Simulation summary

PBE gives Sr$_2$TiSnO$_6$ (I4/m, #87) (at a pressure of 2 GPa) a dilatation ΔV/V of -1.271 %.